First-principles data

[r2SCAN+rVV10] AgInTe2 (silver indium telluride) in No. 115: principal component of the electric field gradient at the tellurium site = -29.0 ×10²¹ V/m², η of the EFG at Te = 0.63
[r²SCAN] NaBa2Ag2 in No. 127: principal component of the electric field gradient at the sodium site = 0.36 ×10²¹ V/m², η of the EFG at Na = 0.00, Na quadrupolar coupling magnitude = 0.902 MHz, highest pure quadrupole resonance frequency of sodium = 0.451 MHz, principal component of the electric field gradient at the barium site = 4.25 ×10²¹ V/m², η of the EFG at Ba = 0.06